Simulation summary

When the reaction Ni(acac)2(g) + SiH(CH3)3(g) → Ni(s) + SiH3OC(CH3)(CHC(CH3)(O))(g) + 7/2 C2H4(g) + CO2(g) (acac: acetylacetonate) is calculated with ωB97M(2) with measured sublimation enthalpies (remark: the same calculation in ωB97M-V missed its lab check), the reaction enthalpy at 298 K is 3.67 eV.
When a Zr atom (bonded to 4 N, and to 2 O of the surface) of intact adsorbed Zr(NMe2)4 on hydroxylated (-111) surface of monoclinic ZrO2 with 4.5 bridging OH groups per nm² (0.75 nm⁻² coverage) is calculated with r2SCAN on r2SCAN+rVV10 geometries (remark: a bond of the surface opens), the Bader charge of Zr (ground state) is 2.46 e, the Bader charge of Zr (with the core hole, counting its charge) is 2.38 e and the adsorbate's gain of Bader electrons with the core hole (which overstates the charge transfer) is 0.30.
When monatomic hydrogen adsorbed on the Si-terminated (112) facet of tetragonal-phase WSi2 after adsorption of 5.6 iodine atoms per square nanometer (slab area 1.24 × 10⁻¹⁴ cm² per cell) is calculated with RPBE//rev-vdW-DF2 (remark: the same calculation in rev-vdW-DF2 missed its lab check on clean surfaces; the surface itself rearranges; the layer has a lower arrangement that the search missed; may include a further rebuilding of the surface), the formation energy (against H2(g)) is -0.10 eV and the change in adsorption energy from the clean surface (positive if weaker) is 0.42 eV.
When Ag at the fcc Rh Σ9 (221)[1-10] symmetric tilt GB (solute swapped for a Rh atom 2.4 Å from the plane of the boundary, one per 0.87 nm² of boundary area) is calculated with DFT-r2SCAN (remark: this method missed its lab check), the segregation energy from a substitutional site in bulk Rh (negative if bound) is -0.23 eV.
When CH3NHCCH on the θ-CuAl2(101) surface terminated by Al and Cu is calculated with detailed balance with unit sticking on r2SCAN+rVV10//rev-vdW-DF2 (remark: the same calculation in rev-vdW-DF2 missed its lab check on binding energies), the log10 of the desorption rate constant in s⁻¹ (200 °C) is -11.3, the log10 of the desorption rate constant in s⁻¹ (300 °C) is -6.1 and the log10 of the desorption rate constant in s⁻¹ (400 °C) is -2.5.
We ran r2SCAN on HSE06 geometries on a W–F defect pair (W_Hf–F_O) in HZO [Pc] (polar orthorhombic phase, Hf and Zr in alternate (001) planes, charge 0, spin 3/2, on the O site with 2 Hf and 1 Zr at a mean 2.11 Å, about C1 symmetry, nucleus: Zr with 7 O at 2.04 to 2.25 Å, 3.35 Å from the atom with the most spin) (remark: hardly checked against measurements for such a metal; the isotropic part lacks core polarization; in a test radical the isotropic part was over 25% off the all-electron value) and found that its axial ⁹¹Zr hyperfine coupling b (A∥ = a + 2b) is 0.31 MHz.
We ran r2SCAN+rVV10 on HfO2:Y,P (6.25 and 6.25 cat%, respectively) in the monoclinic P21/c phase (cell and ions relaxed to zero stress, single Hf28Y2P2O64 SQS cell) and found that its mean Bader charge of Y is 2.24 e, its mean Bader charge of Hf is 2.72 e, its mean Bader charge of P is 3.86 e and its mean Bader charge of O is -1.38 e.
We ran rev-vdW-DF2 on an ordered monolayer of the alcohol C10H5F17O (R-OH → RO* + H*, R = 1H,1H,2H,2H-perfluorodecyl, H* on a surface anion) on bare β-Ga2O3(010) (1.46 molecules per nm², 1 per cell) (remark: not checked against measurements; the uncoated surface has a lower, rebuilt form; includes a rearrangement of the surface) and found that its reaction energy per molecule (from the uncoated surface and the gas, negative if favourable) is -3.10 eV and its reaction energy per area (from the uncoated surface and the gas, negative if favourable) is -4.5 eV/nm².
We ran rev-vdW-DF2 on atomic O adsorbed on Ru/Si-terminated CsCl-type RuSi(110) precovered with 12.3 Si per nm² (slab area 0.97 × 10⁻¹⁴ cm² per cell) (remark: this method missed its lab check on clean surfaces) and found that its formation energy (against H2O(g) and H2(g)) is -1.83 eV and its change in adsorption energy from the clean surface (positive if weaker) is -1.61 eV.
We ran RPBE ΔSCF on r2SCAN+rVV10 geometries on a surface Al atom (bonded to 9 Al, and to Cu of the adsorbate; 0.1 Å below the adsorbate-free surface's top heavy atom; one of 3 alike) beside the adsorbed product of the step Cu(acac)2 → Cu(acac)* + acac* on adsorbate-free Al (111) facet (0.91 nm⁻² coverage) (remark: its lab check passed, but had no case like this; the product may have lower forms) and found that its core-level Al 2p3/2 binding energy (from the Fermi level, calibrated to one measured line) is 72.48 eV and its core-level Al 2p3/2 binding-energy shift (relative to the substrate's own line) is -0.17 eV.
When F on N's site next to Mn on Ga's site in wurtzite GaN [P63mc] (charge +2, spin 2, about Cs symmetry, nucleus: Mn with 3 N at 1.90 to 1.92 Å and 1 F at 2.29 Å, part of the defect and with the most spin) is calculated with DD-PBE0 on HSE06 geometries (remark: transition-metal guests' couplings missed their lab check; the orbital term is left out, and may be large), the isotropic ⁵⁵Mn hyperfine coupling a is 2.84 MHz and the axial ⁵⁵Mn hyperfine coupling b (A∥ = a + 2b) is 21.2 MHz.
When Au on Al's site in wurtzite AlN [P63mc] (net spin 2 μB at charge 0 and 1 μB at charge -1) is calculated with DD-r2SCAN (remark: such values missed their lab check), the relaxation energy (charge 0, from the geometry of charge -1) is 0.55 eV, the Huang Rhys factor (charge 0, from the geometry of charge -1) is 15, the effective phonon energy (charge 0, along the 0/-1 configuration coordinate) is 27 meV, the relaxation energy (charge -1, from the geometry of charge 0) is 0.58 eV, the Huang Rhys factor (charge -1, from the geometry of charge 0) is 15 and the effective phonon energy (charge -1, along the 0/-1 configuration coordinate) is 29 meV.
When the band of the antisymmetric deformation of CH3 bonded to N (mixed with the antisymmetric deformation of CH3 bonded to Si; the 2nd highest in wavenumber of 3 such; 2 modes per cell) at the reacting site after the step SiMe3(NMe2) → SiMe3* + NMe2* on O/Ru(0001) at θ = 1/4 ML, hcp hollow sites, (2×2) (computational cell 1.0 nm² in area) is calculated with rev-vdW-DF2 (remark: not checked against measurements; the product may have lower forms), the infrared intensity (per cell, field normal to the surface) is 1.2 km/mol.
When the aqueous half-reaction [Ru(NH3)2(H2O)4]⁴⁺ + e⁻ ⇌ [Ru(NH3)2(H2O)4]³⁺ is calculated with LC-ωPBE-D3(BJ)/SMD//B3LYP-D4 with no outer waters and a literature proton hydration energy (remark: the same calculation in ωB97M-V/SMD missed its lab check; the method's mean absolute error on like measurements is 0.44 V), the standard reduction potential vs SHE is 2.78 V.
When a Mn atom occupying a Si lattice site (Mn_Si) in zinc-blende silicon carbide (overall spin moment 2 μB when the defect charge is +1, 3 μB when it is 0) is calculated with DD-r2SCAN (remark: such values missed their lab check), the vertical emission energy if radiative (electron capture at charge +1) is 0.92 eV, the vertical photoionization energy (electron release from charge 0) is 1.64 eV, the vertical emission energy if radiative (hole capture at charge 0) is 0.96 eV and the vertical photoionization energy (hole release from charge +1) is 1.69 eV.
When the post-reaction complex of the ligand exchange MoF5 + AlH(CH3)2 → MoHF4 + Al(CH3)2F in the gas phase (total electron spin 1/2) is calculated with ωB97X-D3(BJ) (ωB97X-V for some structures), the entropy at 298 K and 1 bar relative to the separated reactants is -172.2 J/(mol K).
We ran r2SCAN+rVV10//rev-vdW-DF2 on the reaction Al(CH3CH(CH2)CH3)(MeCp)* → Al(CH3CH(CH2)CH3)* + (MeCp)* on Al-terminated D023-ZrAl3(110) (remark: the same calculation in rev-vdW-DF2 missed its lab check; no saddle, as the path falls straight to the products; the top lies below the separated reactants or products) and found that its energy of the proposed path's top above the adsorbed reactant is -0.10 eV.
When the reaction Si2H6* → 2 SiH3* on Co/Si-terminated CoSi(100) precovered with 13.7 Si per nm² (slab area 1.17 × 10⁻¹⁴ cm² per cell) is calculated with r2SCAN+rVV10//rev-vdW-DF2 (remark: the same calculation in rev-vdW-DF2 missed its lab check on clean surfaces' barriers; the slab's lower magnetic state isn't used), the activation barrier from the adsorbed reactant is 0.96 eV, the reverse activation barrier from the separately adsorbed products is 2.27 eV and the energy of the transition state relative to the gas-phase reactant is 0.56 eV.
We ran r2SCAN+rVV10 on B1-phase GaN with Mg occupying 25% and Ge occupying 25% of cation sites (cell and ions relaxed to zero stress, single Ga24Mg12Ge12N48 SQS cell) (remark: not checked against measurements) and found that its lattice constant a is 4.223 Å.
We ran LAK on r2SCAN geometries on an In atom (neighbours O at 2.13, 2.14 and 2.32 Å; nearest metal Zn at 2.88 Å; 2.36 Å from the defect) with the most spin in its sphere at an O vacancy holding one H (charge 0; as H on metal; the missing O was bonded to 3 In and 1 Zn; nearest metals Zn at 1.8 Å, In at 2.2 Å, In at 2.4 Å, In at 2.4 Å and Ga at 3.7 Å) in InGaZnO4 in the amorphous phase (remark: not checked against measurements; a learned potential made the glass; it may ionize in a larger cell; the isotropic part lacks core polarization; this form is never the stable one in HSE06) and found that its isotropic ¹¹⁵In hyperfine coupling is 6752 MHz, its principal ¹¹⁵In hyperfine value (smallest in size) is 6684 MHz, its principal ¹¹⁵In hyperfine value (middle in size) is 6686 MHz and its principal ¹¹⁵In hyperfine value (largest in size) is 6886 MHz.
We ran binary-encounter-Bethe (BEB) theory on G0W0 levels//ωB97X-D3(BJ) on gaseous GeF3 (name: trifluorogermyl radical) (remark: not checked against measurements) and found that its electron energy at the peak of the ionization cross section is 106 eV.
We ran DFT-r2SCAN on H interstitial near the interface between Al2O3 and In-terminated InP(001) (4.4 Å into the amorphous Al2O3 from interface 1, the upper cation-terminated (001) face of InP against Al2O3, bonded to 1 O at charge +1, bonded to 2 Al at charge -1, Fermi level at the VBM of InP, against H2 molecules) (remark: one site in one model; not checked against measurements) and found that its formation energy (charge 0) is 2.21 eV and its formation energy (charge -1) is 2.55 eV.
When one impact of a neutral 25 eV N atom on reconstructed bare β-Si3N4(0001) (normally incident, aimed 1.78 Å from N at depth 0.8 Å and 0.46 Å from Si at depth 1.9 Å, substrate temperature 0 K, depths relative to the highest substrate atom, negative above it) is calculated with r2SCAN molecular dynamics (remark: one trajectory, not a mean), the distance from the projectile to its nearest atom (at 22.6 fs) is 1.66 Å, the distance from the projectile to its nearest atom (at 29 fs) is 1.71 Å, the distance from the projectile to its nearest atom (at 42.4 fs) is 1.31 Å, the distance from the projectile to its nearest atom (at 93.9 fs) is 1.54 Å, the distance from the projectile to its nearest atom (at 162.5 fs) is 1.30 Å and the distance from the projectile to its nearest atom (at 219.4 fs) is 1.17 Å.
When the reaction O-AlMeCl* + NH2 → O-AlCl(CH2)* + NH3 (hydrogen abstraction by a radical; following O-H* + AlMe2Cl → O-AlMeCl* + CH4; the grafted Al is bonded to one O and one OH of the surface) on α-cristobalite SiO2(101) surface with 4.9 single silanol groups/nm² (simulation box cross-sectional area: 1.63 nm2) is calculated with r2SCAN+rVV10, the N-H distance at the transition state (a bond that the reaction forms) is 1.35 Å, the C-H distance at the transition state (a bond that the reaction breaks) is 1.27 Å and the lower bound on the transition state's imaginary frequency is 1244 cm-1.
When Al(Me-amd)I2 adsorbed on Al-terminated NiAl(100) (Me-amd: N,N'-dimethylacetamidinate) is calculated with rev-vdW-DF2 (remark: a bond is so stretched that an adsorbate may be little more than its pieces), the zero-point energy change on adsorption is -0.01 eV, the net Bader charge on the adsorbate is -2.87 e, the work function change on adsorption (one adsorbate per 1.0 nm²) is -0.45 eV and the highest harmonic wavenumber of the adsorbate is 3005 cm-1.
We ran CCSD(T)//ωB97X-D3(BJ) on the gas-phase dissociative ionization e⁻ + AuMe3(PMe3) → AuMe3 + PMe3⁺ + 2 e⁻ (remark: not checked against measurements) and found that its thermochemical threshold energy at 0 K is 9.70 eV.
When Si3H8* → SiH3SiH2* + SiH3* on Si-terminated TaSi2(10-12) with 7.9 CH3O nm⁻² preadsorbed (slab area 1.53 × 10⁻¹⁴ cm² per cell) is calculated with r2SCAN+rVV10//rev-vdW-DF2 (remark: the same calculation in rev-vdW-DF2 missed its lab check on clean surfaces' barriers; the layer has a lower arrangement that the search missed; the surface itself rearranges; counts from the reactant's rearranged layer; the top may be too high, as its layer is in a higher form than the reactant's; the search may have missed a lower arrangement of the layer; may include a further rebuilding of the surface; getting through the layer probably has a higher barrier; only an estimate, as no saddle converged), the energy of the transition state relative to the gas-phase reactant is 1.05 eV.
We ran DFT-HSE06 on interstitial H near the interface of SiO2 on Si(110) (0.3 Å into the Si from interface 1, bonded to 1 Si at charge +1, bonded to 1 Si at charge -1) (remark: one site in one model; this method missed its lab check) and found that its transition level above valence band of Si (+1/-1) is 0.93 eV, its transition level below conduction band of Si (+1/-1) is 0.19 eV, its transition level above valence band of amorphous SiO2 (+1/-1) is 4.47 eV and its transition level below conduction band of amorphous SiO2 (+1/-1) is 3.01 eV.
When Al on Si's site with added H near the interface of nitrided SiO2 on the polar faces of 4H-SiC (5.8 Å from interface 1 into the 4H-SiC, Si-face (0001) 4H-SiC in contact with nitrided SiO2) is calculated with HISS (remark: one site in one model; a metastable level in HSE06; the same calculation in HSE06 missed its lab check), the transition level above valence band of 4H-SiC (-1/-2) is 2.16 eV.
We ran HSE06 on r2SCAN geometries on calcium interstitial at the 90° Shockley partial in silicon [Fd-3m] (Burgers vector 1/6⟨112⟩, line along ⟨110⟩, glide plane (111), core structure: glide set, with the single-period reconstruction, one defect per 15.4 Å of line) (remark: the same calculation in r2SCAN missed its lab check; the clean core has a lower form, which was corrected for) and found that its binding energy to the dislocation (positive if they attract, Fermi level 0.1 eV above the valence band) is 2.04 eV and its binding energy to the dislocation (positive if they attract, Fermi level 0.98 eV above the valence band) is 2.17 eV.
We ran PBEsol on HSE06 geometries on C on O's site next to Ti on Hf's site in HfO2 [Pca21] (charge +1, spin 1/2, on the O site with 3 Hf at a mean 2.10 Å, about C1 symmetry, nucleus: O with 3 Hf at 2.04 to 2.12 Å, 2.64 Å from the atom with the most spin) (remark: this charge is never the stable one; the electron may be partly the host's own) and found that its isotropic ¹⁷O hyperfine coupling a is -9.46 MHz, its axial ¹⁷O hyperfine coupling b (A∥ = a + 2b) is -4.17 MHz, its quadrupole coupling eQVzz/h of ¹⁷O is 1.61 MHz and its net spin on the atom (in its Voronoi cell) is 0.029 electrons.
When a free-standing wire, 1.32 nm across and running along [100], of zirconium disilicide [Cmcm] (30 atoms/cell, cell formula Zr10Si20, 300 K, I ∥ wire axis) is calculated with RPBE on rescaled r2SCAN geometries (remark: not checked against measurements; partly reconstructed from the ideal cut), the ballistic conductance (Fermi level shifted by -0.2 eV) is 5.75 G₀, the ballistic conductance (Fermi level shifted by -0.1 eV) is 3.25 G₀, the ballistic conductance (Fermi level shifted by +0.1 eV) is 4.71 G₀ and the ballistic conductance (Fermi level shifted by +0.2 eV) is 5.65 G₀.